[r2SCAN with HSE06 band edges] Cu2Ga2SeS3 [C2, No. 5], Cr substitutional on Cu: E(+/0) - E_VBM = 0.93 eV, E_CBM - E(+/0) = 1.01 eV
[HSE06] ScInS3 [Cmc21, No. 36], Sn substitutional on In: E(+/−) - E_VBM = 1.74 eV, E_CBM - E(+/−) = 0.93 eV
[HSE06] wurtzite AlN [P63mc], B on Al's site next to S on N's site: E(+/−) - E_VBM = 5.13 eV, E_CBM - E(+/−) = 0.47 eV
[r2SCAN] 4H-carborundum [P63mc, No. 186], Ti substitutional on Si neighboring a F substitutional on C: E(3+/+) - E_VBM = 0.63 eV, E(+/0) - E_VBM = 1.62 eV, E(0/−) - E_VBM = 2.19 eV
[PBE0] baddeleyite-type hafnium dioxide, Ti substitutional on Hf neighboring a Si substitutional on Hf: E(+/0) - E_VBM = 1.19 eV, E(0/−) - E_VBM = 4.06 eV, E(−/2−) - E_VBM = 5.27 eV
[r2SCAN+rVV10 with HSE06 band edges] rhombohedral germanium(II) telluride, As substitutional on Ge: E(+/0) - E_VBM = 0.58 eV, E_CBM - E(+/0) = 0.14 eV
[r2SCAN with HSE06 band edges] double perovskite strontium yttrium tantalate, Sr monovacancy: E(−/2−) - E_VBM = 1.36 eV, E_CBM - E(−/2−) = 4.12 eV
[HSE06] zirconium(IV) silicate (ZrSiO4) [I41/amd, No. 141], interstitial H atom neighboring a P substitutional on Si: E(2+/0) - E_VBM = 4.27 eV, E_CBM - E(2+/0) = 2.18 eV, E(0/2−) - E_VBM = 5.82 eV, E_CBM - E(0/2−) = 0.63 eV
[r2SCAN+rVV10 with HSE06 band edges] boron thiophosphate (BPS4) [I222, No. 23], Si substitutional on B: E(+/0) - E_VBM = 2.09 eV, E_CBM - E(+/0) = 1.00 eV, E(0/−) - E_VBM = 2.26 eV, E_CBM - E(0/−) = 0.83 eV
[r2SCAN with HSE06 band edges] scheelite-type calcium molybdenum oxide [I41/a, No. 88], O monovacancy (remark: further charges may be stable): E(2+/+) - E_VBM = 2.37 eV, E_CBM - E(2+/+) = 2.51 eV, E(+/0) - E_VBM = 3.68 eV, E_CBM - E(+/0) = 1.20 eV
[r2SCAN+rVV10 with HSE06 band edges] SrCa2P2 [P-3m1, No. 164], Sr interstitial (remark: further charges may be stable): E(2+/+) - E_VBM = 2.07 eV, E_CBM - E(2+/+) = 0.25 eV, E(+/0) - E_VBM = 2.26 eV, E_CBM - E(+/0) = 0.06 eV
[HSE06] Ba6Te3SeS2 [C2/m, No. 12], F substitutional on Te, 4g site at (0, 0.34, 0): E(+/0) - E_VBM = 2.31 eV, E_CBM - E(+/0) = 0.04 eV
[HSE06] monoclinic zirconium oxide, interstitial F atom neighboring a Si substitutional on Zr (remark: the host may rearrange around Si_Zr–F_i(0); Si_Zr–F_i can rearrange into a lower defect): E(0/−) - E_VBM = 1.19 eV, E_CBM - E(0/−) = 4.02 eV
[DD-RSH-CAM] RbYS2 [R-3m, No. 166], Rb interstitial: E(+/0) - E_VBM = 4.00 eV, E_CBM - E(+/0) = 0.07 eV
[r2SCAN with HSE06 band edges] chalcopyrite ZnGeP2 [I-42d], C on P's site: E(0/−) - E_VBM = 0.03 eV, E_CBM - E(0/−) = 1.86 eV
[HSE06] PtSi3P2 [P1, No. 1], Ge substitutional on P, at (0.44, 0.68, 0.33), Wyckoff 1a: E(0/−) - E_VBM = 0.01 eV, E_CBM - E(0/−) = 1.00 eV